{"formula": "sulfur interstitial in the subsurface region of Ta(110)", "case": "S coverage of 1.6 atoms/nm², most favorable site at most 2.15 Å beneath the surface", "xc": "rev-vdW-DF2", "remark": "a host atom moved far off its site", "lowest of three vibrational eigenfrequencies with only the S atom free to move [cm⁻¹]": 306, "second lowest of the three S normal-mode frequencies in a rigid host [cm⁻¹]": 307, "highest of the three vibrational frequencies of S (host atoms fixed) [cm⁻¹]": 468}